First-principles data

r2SCAN+rVV10 predicts that zinc-blende BePo (F-43m) has a volume of 25.0 A^3/atom. GGA-PBE gives Lu$_2$Nb$_2$CN$_3$ (No. 166) a crystallographic density D$_x$ of 10.10 g/cm³, a signed distance to the hull of all other phases (positive above) of 12 meV per atom, a cohesive energy per atom of 7.05 eV atom⁻¹ and a DOS at E$_F$ of 0.24 per eV per atom. r²SCAN gives CeNi4In (F-43m) a theoretical band gap of 0.00 eV. r²SCAN gives the (111) surface of Ir3Ge7 (Im-3m) a surface energy per unit area of 0.98 J m-2. r²SCAN predicts that Sc$_2$PdSi (No. 59) has a volume of 18.6 A^3/atom. r²SCAN predicts that Mg$_3$Al$_2$O$_6$ (No. 12) has a modulus of rigidity of 128 GPa and a Young's modulus E of 306 GPa. r²SCAN predicts that the (111) surface of Ba2PdSb (Fm-3m) has a surface energy per unit area of 0.30 J m-2. HSE06 predicts that Cs$_2$PdF$_6$ (No. 225) has a theoretical band gap of 4.51 eV. r2SCAN predicts that the NbN/1.4 nm HfO$_2$/0.8 nm SiO$_2$ gate stack whose O layer contains 1 C and 2 N, whose contact layer contains 3 Hf and 1 Y and whose second atomic layer contains 4 C has a threshold voltage of -0.370 V and a gate effective work function of 3.83 eV. HSE06 predicts that InSb2O4Cl (P4/mmm) has a theoretical band gap of 1.98 eV. GGA-PBE gives LaPt (No. 63) a total magnetic moment per atom of 0.00 μ_B/atom. HSE06 gives ordered Sn$_{0.5}$Ge$_{0.5}$S (No. 36) a theoretical smallest direct band-gap energy E$_g$,dir of 1.41 eV.